Task: estimate the r2SCAN meta-GGA result for Al$_{2}$RhY$_{6}$ in P$\bar{6}$2m, No. 189.
Answer: mean interband ε2 from 800 to 2500 nm 31

Task: estimate the r2SCAN meta-GGA result for AuHfPt in P4/nmm, No. 129.
Answer: mean interband ε2 from 800 to 2500 nm 7.1